{"formula": "MgCdZn2S4", "sg": "I-42m", "xc": "DFT (r2SCAN)", "h⁺ polaron eff. mass [m_e]": 1.4}
{"formula": "Br4 Cs2 I2 Pd1", "sg": "I4/mmm, tetragonal", "xc": "r2SCAN+rVV10 shifted to the HSE06 gap", "589 nm refractive index": 2.30}
{"formula": "As1 Ge3 P2", "sg": "C2/m, monoclinic", "case": "conduction electrons", "xc": "HSE06 with spin–orbit coupling", "peak τ-scaled power factor σS²/τ at 300 K under the constraint abs(S) ≥ 100 μV K⁻¹ [×10¹⁰ W/(m K² s)]": 31}
{"formula": "Ag2 Cl6 Cu1 Mn1", "sg": "R3, rhombohedral", "xc": "hybrid DFT (HSE06)", "maximum absolute local magnetic moment on Mn (atomic-sphere integration) [μB]": 4.54, "maximum absolute local magnetic moment on Cu (atomic-sphere integration) [μB]": 0.58}